Simulation summary

With HSEsol, we obtain for the (10-10) facet of Hf₃RhPd₂Al₃ (P-62m, #189) (film 6.2 angstroms in thickness) a density of states within about 0.2 eV of the Fermi level of 0.688 states/eV per atom.
Calculations on Se substituting for B in YNi3AuB (P-31m) (1 in 6) with PET-MAD-S 1.6 (machine-learned potential) yield a substitution energy of 1.34 eV.
With HSE12, we obtain for the (100) facet of FrAlPo₂ (C2/c, #15) (film 11.2 angstroms in thickness) an electron affinity of 2.60 eV.
Calculations on Bi substituting for Te (site 3 of 3) in Hf2Nb2S5Te3 (Pm) (1 in 6) with r2SCAN+rVV10 (remark: doubtful: the average over energy may be far from the value at the Fermi level itself, and can even change the other way) yield a density of states within about 0.4 eV of the Fermi level of 0.466 states/eV per atom.
With MS-PBEl, we obtain for a neutral Ga interstitial in YGa5Al (P4/mmm) (28-atom cell, from the pure elements) (remark: doubtful: it includes the strain energy of another functional's geometry) a formation energy of -0.36 eV.
Calculations on Cu₂MoSe₄ (P-42m, #111) with r2SCAN+rVV10 yield a volume of 23.7 Å³ per atom.
With GGA-PBEsol, we obtain for a neutral Ta-on-Al antisite in TaCu2Al (P4mm) (32-atom cell) a density of states within about 0.4 eV of the Fermi level of 0.411 states/eV per atom.
With HSE, we obtain for AgCuNiSn (R-3m, #166) a computed band gap of 0.00 eV.
Calculations on neutral Ca_Sr in SrCaAuSi₃ (Fmmm, #69) (24-atom supercell, referenced to the pure elements) with DFT-LDA (remark: doubtful: it includes the strain energy of another functional's geometry) yield a formation energy of 0.14 eV.
With r2SCAN+D3(BJ), we obtain for Hf₂SnSe₄Te₂ (P3m1, #156) a lattice constant a of 3.851 Å and a lattice constant c of 19.35 Å.
Calculations on Co_V in bcc V (1/32 substitution) with PET-OMat-S (machine-learned potential) yield a substitution energy of -0.83 eV.
With GGA-PBEsol, we obtain for the (110) facet of Ti₃Se₄ (C2/m, #12) (film 13.3 angstroms in thickness) a density of states within about 0.2 eV of the Fermi level of 0.844 states/eV per atom.